Computed values

Task: estimate the r2SCAN+U result for SrNiO3 [P63mc].
Answer: field gradient Vzz (Sr) 6.85 ×10²¹ V/m², field gradient's asymmetry (Sr) 0.00, quadrupole coupling size (Sr) 50.5 MHz, highest NQR line (Sr) 8.42 MHz, field gradient Vzz (Ni) 1.62 ×10²¹ V/m² and field gradient's asymmetry (Ni) 0.00